At the r2SCAN level, Ti6AuAs2 (P-62m) shows an E_form of -0.70 eV/atom. At the r2SCAN level, a (100)-cut slab of LaVO3 (thickness of about 8 Å, with substitution of the outermost O by S) shows a magnetization M of 0.40 μB per atom. According to HSE06, the (001) Fe3N2 surface (Pnma) (5.5 Å thin film) (remark: doubtful: the cells may be in different spin or electronic states, so their differences needn't come from the stated change) has a mean density of states in a window of roughly ±0.2 eV centred on EF of 0.296 states/eV per atom, a near-EF spin polarization of 11.86 % and a largest on-site spin moment of 3.494 Bohr magnetons. According to PBEsol, LaAu6Si2 (P4/mmm) has a mean density of states in a window of roughly ±0.4 eV centred on EF of 0.335 states/eV per atom. According to HSE06, the (110) surface of RbNa2Bi (Fm-3m) (14.1 Å film) has a surface energy per unit area of 0.31 J/m^2. At the r2SCAN level, the (110) surface of CoPt4Ni (P4/mmm) (7.7 Å film) shows a surface energy per unit area of 2.24 J/m^2. According to optB88-vdW, the (100) Ca3Ir4Sn4 surface (I-43m) (8.0 Å thin film) has a mean density of states in a window of roughly ±0.2 eV centred on EF of 0.697 states/eV per atom. At the PBEsol level, a nanosheet of Mn2CoO6 shows a calculated gap between the highest occupied and lowest unoccupied levels of 0.041 eV. At the r2SCAN level, a neutral vacant barium site (13-fold site) in Ba4GaO (Pmn2_1) (supercell of 24 atoms) (remark: doubtful: a label or description may not fit the structure that was computed) shows a mean outward displacement of first-shell atoms from the defect site of 0.176 Å. At the r2SCAN level, nickel-site copper (6-fold site) in Ni2AgAl3 (P3m1) (1 of 8 replaced) shows a substitution energy of 0.67 eV. According to SevenNet-0 (machine-learned potential), Na3SbO4 (P4_122) has a B0 of 66 GPa. At the PBEsol level, the (10-10) ordered In0.5Ga0.5O surface (R-3m) (4.3 Å thin film) (remark: doubtful) shows an electron work function of 4.88 eV. At the r²SCAN+SOC level, the (100) SrAgTeF surface (P4/nmm) (10.7 Å thin film) shows an electron affinity (EA) of 2.31 eV. At the PBEsol level, nitrogen-site silicon in MgHfN2 (R-3m) (1 of 14 replaced) (remark: doubtful) shows a net spin magnetization integrated over the cell of 0.406 Bohr magnetons and a largest on-site spin moment of 0.080 Bohr magnetons. According to vdW-DF2, a sheet of PtS2Cl2 (C2/m) (4 layers) has a valence band maximum below the vacuum level of 7.03 eV. According to r²SCAN+rVV10, a neutral Si-on-Al antisite in Sc3MnAl3Si2 (P31m) (27-atom cell) (remark: not the ground state) has a mean density of states in a window of roughly ±0.4 eV centred on EF of 0.424 states/eV per atom, a near-EF spin polarization of -22.42 %, a net spin magnetization integrated over the cell of 4.954 Bohr magnetons and a largest on-site spin moment of 2.558 Bohr magnetons.